WC run on Rh2InSn in I4/mmm finished: E_f = -0.4 eV per atom
DFT-r2SCAN run on TiCoNiGa in F-43m (remark: doubtful: it includes the strain energy of another functional's geometry) finished: E_f = -0.6 eV per atom
MACE-MPA-0+D3(BJ) (machine-learned potential) run on cubic PbGa2O4 in Fd-3m finished: E_f = -1.7 eV per atom
DFT-PBEsol run on rhombohedral BaLaNO in R3m finished: E_f = -1.9 eV per atom
DFT-PBEsol run on hexagonal W2Fe3P in P6_3/mmc finished: E_f = -0.3 eV per atom
DFT-r2SCAN run on monoclinic Rh5NiIn6 in P2/m finished: E_f = -0.4 eV per atom
rMS-RPBEl run on SnAs in R3m, sheet, 1 layer (remark: doubtful: it includes the strain energy of another functional's geometry) finished: E_f = -0.1 eV per atom
DFT-HSE06 run on tetragonal Ru3PtGeSi3 in P4mm (remark: doubtful: it includes the strain energy of another functional's geometry) finished: E_f = -0.5 eV per atom
TM run on tetragonal Zr2Sb in I4/mmm (remark: doubtful: it includes the strain energy of another functional's geometry) finished: E_f = -0.8 eV per atom
DFT-HSE06 run on tetragonal CaY2Cu in P4/mmm (remark: doubtful: it includes the strain energy of another functional's geometry) finished: E_f = -0.1 eV per atom
DFT-PBEsol run on RhCo4Ga5 in P4/mmm finished: E_f = -0.4 eV per atom
DFT (LDA) run on hexagonal BaMg6Au4 in P-6m2 (remark: doubtful: it includes the strain energy of another functional's geometry) finished: E_f = -0.6 eV per atom
vdW-DF-C09 run on BaTaNb3O6 in I4/mmm (remark: doubtful: it includes the strain energy of another functional's geometry) finished: E_f = -2.8 eV per atom
DFT-PBEsol run on monoclinic Mg2Hf2Pt4SbAs3 in C2 finished: E_f = -0.8 eV per atom
revTPSS run on rhombohedral HfSnTaSe6 in R3 (remark: doubtful: it includes the strain energy of another functional's geometry) finished: E_f = -0.8 eV per atom
DFT-r2SCAN run on hexagonal SrCaGe in P-62m finished: E_f = -0.7 eV per atom
r2SCAN+SOC run on InAl3PAs3 in R3m (remark: doubtful: it includes the strain energy of another functional's geometry) finished: E_f = -0.6 eV per atom
DFT-PBEsol run on La4PdPt3P2As2O4 in Fmm2 finished: E_f = -2.0 eV per atom
DFT-PBEsol run on orthorhombic InGa4P4Sb in Imm2 finished: E_f = -0.3 eV per atom
DFT-r2SCAN run on Fe2CoPt3 in Cmmm finished: E_f = -0.3 eV per atom
DFT-PBEsol run on tetragonal SrAg2AuGa4 in I4/mmm finished: E_f = -0.3 eV per atom
DFT (LDA) run on Sc3InTi2Zn2N2 in Fmmm (remark: doubtful: it includes the strain energy of another functional's geometry) finished: E_f = -0.9 eV per atom
MACE-MPA-0 (machine-learned potential) run on Fe3Pt5Ni2 in P2/m finished: E_f = -0.2 eV per atom
MACE-MPA-0 (machine-learned potential) run on tetragonal Mg2ScCu in P4mm finished: E_f = -0.1 eV per atom
r2SCAN+D3(BJ) run on triclinic KC2N5H4O6 in P1 finished: E_f = -0.5 eV per atom
DFT-r2SCAN run on MgIrP in P21/c finished: E_f = -0.7 eV per atom
DFT-PBEsol run on monoclinic K4AuBr2Cl in P2/m finished: E_f = -1.4 eV per atom
PET-OMat-S (machine-learned potential) run on triclinic Hf4Pt4Zn3Cd in P-1 finished: E_f = -0.8 eV per atom
DFT-PBEsol run on tetragonal RuNi4 in I4/m finished: E_f = 0.1 eV per atom
OFR2 run on tetragonal BaAg2Ge2 in I4/mmm (remark: doubtful: it includes the strain energy of another functional's geometry) finished: E_f = -0.4 eV per atom
DFT (LDA) run on monoclinic BiSbSi2O7 in C2 finished: E_f = -2.3 eV per atom
DFT-r2SCAN run on monoclinic MgCdSSe in Pm finished: E_f = -1.2 eV per atom